First-principles data

LDA (VWN) gives the (100) surface plane of GaSb (gallium antimonide) (space group I-4m2, tetragonal) (film 10.9 angstroms in thickness) (remark: doubtful: it includes the strain energy of another functional's geometry) a surface energy γ of 0.55 J/m². PBEsol predicts that the (111) surface plane of cubic cesium zirconium iodide (film 20.0 angstroms in thickness) has a surface energy γ of 0.06 J/m². PET-MAD-S 1.6 (machine-learned potential) gives the (100) surface plane of ordered Zr0.5Ti0.5N (space group C2/m, monoclinic) (film 13.3 angstroms in thickness) a surface energy γ of 1.33 J/m². PBEsol+D3(BJ) predicts that the (11-20) surface plane of MgHg2S3 (space group P3m1, trigonal) (film 4.1 angstroms in thickness) (remark: doubtful: it includes the strain energy of another functional's geometry) has a surface energy γ of 0.57 J/m². vdW-DF-cx predicts that the (111) surface plane of FeCo3 (space group Pm-3m, cubic) (film 6.0 angstroms in thickness) (remark: doubtful: it includes the strain energy of another functional's geometry) has a surface energy γ of 2.87 J/m². PW91 predicts that the (010) surface plane of ordered Sn0.5Si0.5O2 (space group Cmmm, orthorhombic) (film 12.8 angstroms in thickness) (remark: doubtful: it includes the strain energy of another functional's geometry) has a surface energy γ of 1.05 J/m². PBE predicts that the (110) surface of PtGa (space group P213) (6.9 Å film) (remark: doubtful: it includes the strain energy of another functional's geometry) has a surface energy γ of 1.01 J/m². r²SCAN gives the (11-20) surface plane of Al2O3 (alumina) (space group R3m, rhombohedral) (film 10.6 angstroms in thickness) (remark: doubtful: it includes the strain energy of another functional's geometry) a surface energy γ of 1.73 J/m². In the lab, Al2O3 (phase not stated) shows a mean surface energy of 0.905 J/m² (polycrystal).